gaseous V(CF3)Cl3⁻ (anion of: trichloro(trifluoromethyl)vanadium) was studied in ωB97M-V//ωB97X-D3(BJ), where its ground-state spin multiplicity (2S + 1) equals 3.

Within LAK, LuNi4B (P6/mmm, hexagonal) (remark: not checked against measurements) is found to have a ballistic conductance per unit area across the (0001) plane of 0.660 ×10¹⁵ S/m², a ballistic conductance per unit area across the (10-10) plane of 0.364 ×10¹⁵ S/m², a ballistic conductance per unit area across the (11-20) plane of 0.368 ×10¹⁵ S/m², a ballistic conductance per unit area across the (10-11) plane of 0.509 ×10¹⁵ S/m² and a mean ballistic G/A, averaged over all planes of 0.504 ×10¹⁵ S/m².

The (2 1 1) surface plane of Pt2Si (diplatinum silicide) (I4/mmm, tetragonal) (outer planes as cut: Pt/Si/Pt/Pt at depths of 0.0/0.4/0.8/1.7 Å, axes: 4.0 × 4.0 × 6.0 Å) was studied in r²SCAN+rVV10//rev-vdW-DF2 (remark: not checked against measurements), where its work function equals 4.9 eV. Experiment gives Pt2Si (I4/mmm) a work function of 5.6 eV.

a bilayer of WSSe (Se-W-S from the bottom) on WSSe (S-W-Se from the bottom) sliding from AbA BcB to AbA CaC stacking (site order: bottom to top, uppercase = anion) was studied in r²SCAN+rVV10 (remark: not checked against measurements), where its sliding energy barrier per unit area equals 1.397 meV Å⁻², its peak shear stress between the layers equals 376 MPa, its 2D elastic stiffness constant C11 of the monolayer equals 145.4 N/m and its 2D elastic stiffness constant C12 of the monolayer equals 30.0 N/m.

the gas-phase dissociative electron attachment e⁻ + GaMe2Cl → GaMeCl + CH3⁻ was studied in r²SCAN-D4//ωB97X-D3(BJ) (remark: not checked against measurements), where its thermodynamic threshold (T = 0 K) equals 3.07 eV.

Within r²SCAN+rVV10, the reaction SiHCl* → SiCl* + H* (decomposition of an adsorbed fragment; the group's H moves to a surface Si atom that is bonded to its site) bridging neighbouring atoms of two dimers in one row (Si and Si) on otherwise clean silicon (001)-(2×1) surface (surface supercell of 2.36 nm²) (remark: a state with two lone dangling bonds may have a lower, spin-polarized form; its electronic state is in doubt) is found to have a ZPE correction to the reaction energy of -0.01 eV.

w-Al0.67Sc0.33N:Y with Y at 8.33% of cation sites ((0001) film, biaxial strain ε = +1%, one Al28Sc16Y4N48 quasirandom cell, no domain walls) was studied in PBEsol (remark: not checked against measurements), where its stiffness matrix element C11 equals 261 GPa, its stiffness matrix element C12 equals 145 GPa, its stiffness matrix element C13 equals 130 GPa, its stiffness matrix element C33 equals 151 GPa and its stiffness matrix element C44 equals 100 GPa.

Within ωB97M-V/C-PCM//B3LYP-D4, the aqueous cleavage of the Al-O bond of Al(OH)2(H2O)-OSi(OH)3 (a cluster model of a silicate of Al) by NH2OH (by its O) (3 additional explicit waters, etchant concentration 1 mol/L, via initial coordination of the entering group to the metal) (remark: this method missed its lab check; includes the metal's uptake of water; the metal may hold too few waters; forms with a further bridge, which can be much lower, were left out) is found to have a free energy of the product complex with respect to the isolated reactants at 25 °C of -9.1 kJ mol⁻¹.

(cyclopentadienyl)trimethoxohafnium adsorbed on a-HfO2 (6.7 OH/nm²) (supercell area of 1.19 nm²) was studied in r²SCAN+rVV10 (remark: one patch of a glass that a learned potential made), where its adsorption-induced change in cell dipole moment, positive with the positive end outward equals 0.21 e Å, its zero-point correction to the adsorption energy, ΔE_ZPE equals 0.18 eV and its ΔS_ads (harmonic, 250 °C, 1 bar) equals -324 J/(mol K).

Slip by 1/3[2-1-10] on (01-10) in TiSi2 (P6222) (between atomic planes 0.66 Å apart) was studied in RPBE on r²SCAN geometries (remark: not checked against measurements), where its unstable stacking energy, atoms relaxed only perpendicular to the fault plane equals 1999 mJ/m².

The (2 0 1) surface plane of CoSi (cobalt monosilicide) (P2_13, cubic) (outer planes as cut: Si/Si/Co/Co at depths of 0.0/0.3/0.4/0.6 Å) was studied in r²SCAN+rVV10//rev-vdW-DF2 (remark: not checked against measurements), where its surface energy equals 2.9 J/m2.

Within r2SCAN, an In atom (neighbours O at 2.07, 2.08, 2.18, 2.19 and 2.23 Å; nearest metal Zn at 2.98 Å; 4.87 Å from the defect) at an O vacancy (charge +1; the missing O was bonded to 4 Zn; nearest metals Zn at 2.0 Å, Zn at 2.1 Å, Zn at 2.2 Å, Zn at 3.2 Å and Zn at 3.3 Å) in a-InGaZnO (In:Ga:Zn = 1:1:4) (remark: not checked against measurements; a learned potential made the glass; this method's Ga and In couplings were 30 to 70% too small in two measured radicals; the isotropic part lacks core polarization; this form is never the stable one in HSE06) is found to have an isotropic hyperfine interaction with the indium-115 nucleus of 71.3 MHz, a smallest-magnitude principal value of the ¹¹⁵In hyperfine tensor of 69.6 MHz, a principal hyperfine parameter A_ii of ¹¹⁵In (second largest in magnitude) of 69.9 MHz and a ¹¹⁵In HFCC (largest-magnitude principal component) of 74.4 MHz.